Computed values

clean monoclinic ZrO2(-111) slab, F atom (in C5HF6O2; bonded to C; one of 6 alike) of reacted hexafluoroacetylacetone (enol) (split into C5HF6O2 (on Zr) and H (on O)), θ = 0.75 nm⁻²
functional: PBEsol ΔSCF on r2SCAN+rVV10 geometries
remark: its lab check passed, but had no case like this; other products may be lower
fluorine 1s ionisation energy referred to the adsorbate-free surface's vacuum level after calibration against a single measured line: 693.17 eV

clean α-Al2O3(0001), F atom (bonded to C; one of 2 alike) of intact adsorbed CF3COOH, θ = 0.73 nm⁻²
functional: r2SCAN ΔSCF on r2SCAN+rVV10 geometries
remark: its lab check passed, but had no case like this; at best metastable, as a reacted form is lower; a bond of the surface opens
fluorine 1s ionisation energy referred to the adsorbate-free surface's vacuum level after calibration against a single measured line: 693.74 eV

fluorinated hexagonal La2O3(0001), with 15.0 F per nm², surface F atom (bonded to 2 La; 0.1 Å below the surface's top heavy atom; one of 3 alike)
functional: HSE06 ΔSCF on r2SCAN+rVV10 geometries
remark: its lab check passed, but had no case like this; one of several forms of this termination; the surface is metastable, as it has a lower form; a little less sure, as it converged slowly
binding energy E_b of the fluorine 1s level with respect to the vacuum level on a scale anchored to one measured peak: 689.48 eV

dehydrated amorphous SiO2 with strained, exposed Si sites and 1.4 free OH/nm², F atom (bonded to C; one of 3 alike) of intact adsorbed CF3COOH, θ = 0.69 nm⁻²
functional: PBEsol ΔSCF on r2SCAN+rVV10 geometries
remark: its lab check passed, but had no case like this; one small patch, and a learned potential made the glass; the surface is metastable, as it has a lower form; at best metastable, as a reacted form is lower
fluorine 1s ionisation energy referred to the adsorbate-free surface's vacuum level after calibration against a single measured line: 695.20 eV

bare C54-TiSi2(001), F atom (bonded to Ti of the surface; one of 3 alike) of reacted hexafluorobutadiene (split into C4F3 (on Si and Ti) and 3 × F (on Ti)), coverage 0.64 per nm²
functional: PBEsol ΔSCF on r2SCAN+rVV10 geometries
remark: its lab check passed, but had no case like this; the thin slab distorts; the surface is metastable, as it has a lower form; other products may be lower
Fermi-referenced F 1s XPS binding energy calibrated to a single measured peak: 683.62 eV

fluorinated bixbyite Y2O3(111) slab with 9.3 F atoms per nm² of surface, surface F atom (bonded to 3 Y; 0.3 Å below the surface's top heavy atom; one of 15 alike)
functional: PBEsol ΔSCF on r2SCAN+rVV10 geometries
remark: its lab check passed, but had no case like this; one of several forms of this termination
binding energy E_b of the fluorine 1s level with respect to the vacuum level on a scale anchored to one measured peak: 689.68 eV

surface-fluorinated monoclinic HfO2(001) bearing 7.6 bridging fluorine atoms per square nanometer, F atom (bonded to Hf of the surface) of reacted HF (split into F (on Hf) and H (on O)), θ = 0.95 nm⁻²
functional: r2SCAN ΔSCF on r2SCAN+rVV10 geometries
remark: its lab check passed, but had no case like this; one of several forms of this termination; the surface is metastable, as it has a lower form; other products may be lower
fluorine 1s ionisation energy referred to the adsorbate-free surface's vacuum level after calibration against a single measured line: 689.85 eV

clean TiN(100), F atom (in C4F6; bonded to C; F-C 1.30 Å; one of 2 alike) of reacted octafluorocyclobutane (split into C4F6 (on Ti) and 2 × F (on Ti)), θ = 0.86 nm⁻²
functional: r2SCAN ΔSCF on r2SCAN+rVV10 geometries
remark: its lab check passed, but had no case like this; other products may be lower; a charge-transfer final state, so the main line may lie higher
Fermi-referenced F 1s XPS binding energy calibrated to a single measured peak: 689.30 eV